Computed values

Zn-Ga-W-O glass (cation ratio Zn:Ga:W = 61:26:13) was studied in r²SCAN+rVV10 (remark: a learned potential made the glass), where its Cahill–Pohl κ_min at 300 K equals 0.85 W/(m·K), its high-temperature amorphous limit of thermal conductivity (Cahill–Pohl) equals 0.93 W/(m·K), its longitudinal sound velocity vl equals 4.39 km/s and its transverse speed of sound equals 2.31 km/s.